DFT results

Crystal	Symmetry	Functional	Remark	Bulk over shear modulus	Longitudinal sound speed [km/s]	Transverse sound speed [km/s]	Mean sound speed [km/s]	Debye temperature [K]	Minimum lattice thermal conductivity [W/(m K)]
BaSr2CaIn4	R-3m, no. 166	r²SCAN	metallic, and in good metals electrons carry most of the heat	1.86	3.19	1.78	1.99	183	0.36